First-principles data

- diffusion of the interstitial O along the coincidence interface of tetragonal MoSi2(110) with TiN(001), 6:12 lattice match, 1.7° rotation, strains of 2.7% and -3.8% in TiN: RPBE (remark: the same calculation in r2SCAN missed its lab check; an idealized interface) segregation energy relative to the same defect in bulk MoSi2 (negative = favourable) -3.12 eV